DFT results

1. Sc5SiTe4(100) (I4/m), film thickness 18.2 Å: DFT (PBEsol) surface energy 0.9 J/m2
2. TaAu5 (C2/m), (110) surface, 11.1 Å film: EAM (force field) surface energy 1.2 J/m2
3. Pd5Sn(110) (Cmme), film thickness 4.5 Å: hybrid DFT (HSE06) (remark: doubtful: it includes the strain energy of another functional's geometry) surface energy 1.3 J/m2
4. Ti4Nb3Pt2 (P-3m1), (10-10) surface, 7.7 Å film: hybrid DFT (HSE06) (remark: doubtful: it includes the strain energy of another functional's geometry) surface energy 2.6 J/m2
5. HfCu2In (Fm-3m), (110) surface, 6.7 Å film: r²SCAN+SOC (remark: doubtful: it includes the strain energy of another functional's geometry) surface energy 1.6 J/m2
6. TiAgCuAl(110) (P4mm), film thickness 6.0 Å: DFT (PBEsol) surface energy 1.7 J/m2
7. In4AlPSb4(100) (Imm2), film thickness 4.4 Å: DFT (PBEsol) surface energy 0.4 J/m2
8. Sc3NiAl3Si2(10-10) (P-62m), film thickness 17.0 Å: vdW-DF2 (remark: doubtful: it includes the strain energy of another functional's geometry) surface energy 1.0 J/m2
9. MgSnPAs(010) (Cc), film thickness 8.5 Å: hybrid DFT (HSE06) surface energy 0.7 J/m2
10. LaCoGe3 (I4mm), (100) surface, 4.3 Å film: HSE03 (remark: doubtful: it includes the strain energy of another functional's geometry) surface energy 1.2 J/m2
11. strontium peroxide(010) (C2/c), film thickness 7.6 Å: DFT (r2SCAN) surface energy 1.1 J/m2
12. Ni3In4(110) (C2/m), film thickness 7.8 Å: r²SCAN+rVV10 (remark: doubtful: it includes the strain energy of another functional's geometry) surface energy 1.4 J/m2
13. Nb3W2Mo4(10-10) (P-3m1), film thickness 15.5 Å: r²SCAN+SOC (remark: doubtful: it includes the strain energy of another functional's geometry) surface energy 3.2 J/m2
14. YTaN2(10-10) (R-3m), film thickness 5.6 Å: BLYP (remark: doubtful: it includes the strain energy of another functional's geometry) surface energy 1.7 J/m2
15. KAgF6(11-20) (R-3m), film thickness 11.5 Å: DFT (r2SCAN) surface energy 0.1 J/m2
16. Fe2Al (I41/amd), (110) surface, 3.8 Å film: DFT (r2SCAN) surface energy 2.3 J/m2
17. BaTiS4(001) (C2/c), film thickness 11.1 Å: PET-MAD-S 1.6 (machine-learned potential) surface energy 0.3 J/m2
18. Rb4KI5(100) (I4/mmm), film thickness 10.2 Å: DFT (LDA) (remark: doubtful: it includes the strain energy of another functional's geometry) surface energy 0.2 J/m2
19. BaMgO2(001) (Pnma), film thickness 12.0 Å: rigid-ion Morse (force field) (remark: doubtful) surface energy 1.1 J/m2
20. VIr5 (Cmmm), (100) surface, 3.8 Å film: vdW-DF-C09 (remark: doubtful: it includes the strain energy of another functional's geometry) surface energy 3.9 J/m2
21. RhCo2Ni(11-20) (P3m1), film thickness 6.4 Å: DFT (r2SCAN) (remark: doubtful: it includes the strain energy of another functional's geometry) surface energy 2.3 J/m2
22. PdZn5 (Amm2), (010) surface, 5.6 Å film: DFT (PBEsol) surface energy 1.1 J/m2
23. Ti4InGa(110) (C2/m), film thickness 11.4 Å: hybrid DFT (HSE06) (remark: doubtful: it includes the strain energy of another functional's geometry) surface energy 2.0 J/m2
24. Cs2MnBr6(110) (Fm-3m), film thickness 11.2 Å: HISS (remark: doubtful: it includes the strain energy of another functional's geometry) surface energy 0.1 J/m2
25. Co3Pd(100) (I4/mmm), film thickness 5.4 Å: MACE-MPA-0 (machine-learned potential) surface energy 2.2 J/m2
26. Ru2CuO6(100) (P42/mnm), film thickness 4.5 Å: hybrid DFT (HSE06) (remark: doubtful: it includes the strain energy of another functional's geometry) surface energy 0.9 J/m2
27. PdNiSn4(010) (P21/c), film thickness 10.4 Å: DFT (r2SCAN) surface energy 0.7 J/m2
28. MgZr2Au3(110) (P4/mmm), film thickness 8.7 Å: DFT (r2SCAN) surface energy 1.3 J/m2
29. La2CoPtGe4(010) (Amm2), film thickness 10.7 Å: HISS (remark: doubtful: it includes the strain energy of another functional's geometry) surface energy 1.4 J/m2
30. KAuS3(001) (C2/c), film thickness 10.3 Å: HISS (remark: doubtful: it includes the strain energy of another functional's geometry) surface energy 0.1 J/m2
31. AgCuAl2S4(100) (I-42m), film thickness 13.3 Å: r²SCAN+D3(BJ)-ATM surface energy 1.4 J/m2
32. copper germanium sulfide(100) (Cmc21), film thickness 11.0 Å: hybrid DFT (HSE06) surface energy 0.2 J/m2